Simulation summary

## gamma-MoC (P-6m2), (11-20) surface, 4.4 Å film
LDA results
calculated energy band gap: 0.00 eV
observed: bulk MoC (NaCl type, Fm-3m): band gap = 0 eV (a metal, no gap)